Calculated properties

gaseous Hf(OMe)4(CO), name: carbonyltetramethoxohafnium by binary-encounter-Bethe (BEB) theory on Hartree-Fock orbitals with an ωB97M-V threshold (remark: not checked against measurements; Hartree-Fock's electronic state may differ from DFT's) → total electron-impact ionization cross section at 70 eV 23.7 Å², total electron-impact ionization cross section at 100 eV 23.9 Å², total electron-impact ionization cross section at 200 eV 19.9 Å², total electron-impact ionization cross section at 500 eV 12.1 Å², total electron-impact ionization cross section at 1000 eV 7.47 Å²
gas-phase electron-impact dissociative ionization HNiPr2 + e⁻ → NiPr2⁺ (rearranged) + H + 2e⁻, parent molecule: diisopropylamine by r2SCAN-D4//ωB97X-D3(BJ) → thermochemical threshold energy at 0 K 8.99 eV
the reaction CH3NH* → CH3* + NH* on Ni-terminated δ-Ni2Si(100) (axes b < a < c) by r2SCAN+rVV10//rev-vdW-DF2 (remark: the same calculation in rev-vdW-DF2 missed its lab check) → activation barrier from the adsorbed reactant 1.70 eV
free pair of neutral cadmium and lanthanum atoms, lowest electronic state found, the interaction energy over the bare nuclei's repulsion by scalar-relativistic r2SCAN (remark: not checked against measurements; r2SCAN's free La atom has a configuration that isn't the lowest in CCSD(T)) → screening function (1.8 Å apart) 0.000598, screening function (2 Å apart) 0.000325, screening function (2.2 Å apart) 0.000164, screening function (2.4 Å apart) 6.79e-05, screening function (2.6 Å apart) 1.17e-05, screening function (2.8 Å apart) -1.93e-05